DFT results

[r2SCAN] La2RuCoO6 in Fm-3m (remark: doubtful): volume per atom = 12.1 Å³/atom
[HSE06@PBE] GeSSe in P1: calculated energy gap = 2.69 eV
[SCAN] ordered Sn0.25Ge0.625Si0.125 in Pm, uniaxial [100] strain of +4.5%: strain energy = 15.71 meV per atom, applied uniaxial stress (σ > 0 for tension) = 4.468 GPa
[PBE] lithium aluminum tetrafluoride in R-3m: volume per atom = 9.9 Å³/atom